WC predicts that Na$_2$LaSbSe$_4$ in No. 10 has a calculated band gap of 1.03 eV.